DFT results

With DFT (PBEsol), we obtain for V2Se3 in Cm a Debye temperature (elastic) of 328.3 K.

Calculations on Na2CdSiSe3S in Cm with TASK (remark: doubtful) yield an effective mass of electrons of 0.71 m0.